First-principles data

| Crystal | Case | Theory | d(Nb–Ge) for the 4 closest Ge atoms [angstrom] | Longitudinal force constant Φ_L(Nb–Ge) for the 4 Ge atoms nearest to Nb [eV/Å²] |
|---|---|---|---|---|
| zincblende GeSi | Nb incorporated on the Si sublattice (Nb_Si), ordered model, charge -1, 2 unpaired electrons | r2SCAN meta-GGA | 2.53 | 9.3 |